First-principles data

- chalcopyrite AgInSe2(110) slab, 8.6 Å thick: GGA-PBEsol valence band maximum below the vacuum level 5.62 eV
- ordered Cs0.25Rb0.25Li0.5Br [#38], S substituting for Br (site 2 of 3), 1/16 substitution: r²SCAN net spin magnetic moment per cell 1 μB, maximum local spin moment 0.675 μB
- Ta2WMoO11 (tantalum tungsten molybdenum oxide) [#160], 2D slab, layer number N = 1: r²SCAN+rVV10 cleavage energy 0.55 J m-2
- Sr3PdSn3Bi2 [P31m], neutral Sn-on-Bi antisite, 27-atom cell, from the pure elements: MS1 (remark: doubtful: it includes the strain energy of another functional's geometry) E_form 0.25 eV
- Cd8SeSTe6 [Pm]: Stillinger-Weber (force field) V/N 31.9 Å^3/atom
- LaRhPF [#129], neutral La-on-Rh antisite defect, 32-atom cell, chemical potentials of the pure elements: PET-MAD-S 1.6 (machine-learned potential) (remark: doubtful: the cell, or its vacuum, may be too small for this result) E_form 2.56 eV
- RbCuCl3 (rubidium copper chloride) [#139], neutral Cl vacancy (6-fold site), 40-atom supercell: r²SCAN (remark: doubtful: the cells may be in different spin or electronic states, so their differences needn't come from the stated change) calculated largest energy gap near the Fermi level 2.735 eV
- ordered Sn0.25Ge0.75 [#122], neutral interstitial H, 32-atom supercell: r²SCAN largest displacement of a host atom 0.509 Å